Calculated properties

Crystal, Space group, Case, Functional, Result
high-temperature tetragonal niobium oxide phosphate, -, "-3% biaxial strain in the (001) plane, other dimensions held", DFT-r2SCAN, calculated band gap 3.86 eV
CdSiSb2, "R3m, #160", -, rev-vdW-DF2, density 5.056 g/cm³; mean distance to the nearest neighbour 2.652 Å; lattice constant a 4.464 Å; lattice constant c 21.92 Å; mean distance from the Cd site to its 3 nearest neighbours 2.737 Å